DFT results

Calculations on BaLi2Te2 (No. 164) with r2SCAN+D3(BJ) yield a harmonic mean of the directional hole effective masses of 0.465 mₑ. With LDA, we obtain for BrF2Na (No. 194) a harmonic mean of the directional hole effective masses of 1.087 mₑ. Calculations on AgGaP2S6 (C2) with rVV10 yield a harmonic mean of the directional hole effective masses of 0.839 mₑ, an arithmetic mean of the Voigt and Reuss shear moduli of 16.03 GPa, a Young's modulus (Voigt–Reuss–Hill average) of 41.52 GPa and a ν_H of 0.295. With rMGGAC, we obtain for CoIO6Sr (No. 149) (remark: doubtful) a harmonic mean of the directional hole effective masses of 5.282 mₑ. Calculations on Ga2SSe2 (No. 9) with LDA yield a harmonic mean of the directional hole effective masses of 0.488 mₑ. With r2SCAN+D3(BJ)-ATM, we obtain for KCd2InTeSe3 (Cm) a harmonic mean of the directional hole effective masses of 0.388 mₑ. With rev-vdW-DF2, we obtain for Al2As3Ga5P4 (No. 160) a harmonic mean of the directional hole effective masses of 0.188 mₑ. With r2SCAN+D4, we obtain for MgCd3SeSTe2 (Pm) a harmonic mean of the directional hole effective masses of 0.311 mₑ and an alloy formation enthalpy from the Amm2 parent compounds MgCd3Se2Te2 and MgCd3S2Te2 of 1.762 meV per atom. Calculations on LuBiO4 (C2/c) with PBEsol (remark: doubtful: two programs disagree under PBEsol) yield a harmonic mean of the directional hole effective masses of 2.498 mₑ. Calculations on BeMgS4Zn2 (No. 160) with mTASK yield a harmonic mean of the directional hole effective masses of 0.629 mₑ. Calculations on AgCuHgS4Si (No. 82) with PBEsol yield a harmonic mean of the directional hole effective masses of 0.289 mₑ, an arithmetic mean of the Voigt and Reuss shear moduli of 23.19 GPa, a Young's modulus (Voigt–Reuss–Hill average) of 63.20 GPa, an elastic constant C11 of 99.06 GPa and an elastic constant C12 of 68.82 GPa. With PBEsol, we obtain for Cd2Be4SOTe4 (C2) (remark: doubtful) a harmonic mean of the directional hole effective masses of 0.287 mₑ. With r2SCAN, we obtain for F5KLiORbTi (No. 44) a harmonic mean of the directional hole effective masses of 3.088 mₑ. Calculations on BrCa3ClS2 (No. 8) with HSE06 (remark: doubtful) yield a harmonic mean of the directional hole effective masses of 1.289 mₑ. With mBJ, we obtain for half-Heusler IrSbTi a harmonic mean of the directional hole effective masses of 0.582 mₑ. Calculations on Cd4PbSe5 (No. 44) with LDA yield a harmonic mean of the directional hole effective masses of 2.129 mₑ. Calculations on Al2N4ScY (No. 160) with r2SCAN-L yield a harmonic mean of the directional hole effective masses of 0.443 mₑ. With TASK, we obtain for AlAsO8SbY (No. 119) a harmonic mean of the directional hole effective masses of 1.792 mₑ. With PBEsol, we obtain for Cs2TaOF5 (I4mm) (remark: doubtful) a harmonic mean of the directional hole effective masses of 3.632 mₑ. Calculations on Br4Cu2KLi (No. 23) with PBEsol yield a harmonic mean of the directional hole effective masses of 0.998 mₑ, an arithmetic mean of the Voigt and Reuss shear moduli of 5.60 GPa, a Young's modulus (Voigt–Reuss–Hill average) of 14.60 GPa, a ν_H of 0.303 and a polycrystalline longitudinal sound velocity of 2.279 km/s. With rev-vdW-DF2, we obtain for CdMgSeTe2Zn (No. 5) a harmonic mean of the directional hole effective masses of 0.238 mₑ. Calculations on CaMg2SSe2 (No. 44) with LDA yield a harmonic mean of the directional hole effective masses of 0.412 mₑ. With PBEsol, we obtain for AuAgF6 (R-3) (remark: doubtful: two programs disagree under PBEsol) a harmonic mean of the directional hole effective masses of 0.451 mₑ, a ν_H of 0.278, a polycrystalline longitudinal sound velocity of 2.192 km/s, a transverse sound velocity v_t of the polycrystalline aggregate of 1.216 km/s and an elastic-constant Debye temperature T_D of 157.3 K. With r2SCAN+D4, we obtain for AlInO4Zn (No. 74) (remark: doubtful) a harmonic mean of the directional hole effective masses of 1.363 mₑ.